Crystal & Symmetry & Case & Method & Remark & Density of states N(E) averaged over approximately E$_F$ ± 0.4 eV [states/eV per atom] \\
\hline
hexagonal LaNi$_6$Si$_4$ & #187 & substitutional Bi on the Si site (Bi$_{Si}$) (9-fold site), 1 in 12 & DFT-LDA & - & 0.584 \\
W2Mo4AlGa & Pmmm & - & LAK & - & 0.397 \\
α-NbPt$_3$ & - & substitutional Au on the Pt site (Au$_{Pt}$) (site 2 of 2), 1 in 24 & DFT-LDA & - & 0.585 \\
tetragonal As$_3$CuNi$_4$Y$_2$ & #115 & neutral As vacancy (V$_{As}$) (4-fold site), 30-atom cell & GGA-PBEsol & doubtful: the average over energy may be far from the value at the Fermi level itself, and can even change the other way & 0.665 \\